Within r2SCAN+rVV10, 5L MoSe2 with AbA/CaC/BcB/CaC/AbA stacking (sites lettered from the bottom, anions in capitals) (remark: not checked against measurements) is found to have a conduction band minimum at 0.56 of the way along Γ–K relative to the top vacuum level of -4.192 eV, a share of the CBM partial charge density in layer 1 from the bottom of 6 %, a share of the CBM partial charge density in layer 2 from the bottom of 23 %, a share of the CBM partial charge density in layer 3 from the bottom of 42 %, a share of the CBM partial charge density in layer 4 from the bottom of 23 % and a share of the CBM partial charge density in layer 5 from the bottom of 6 %.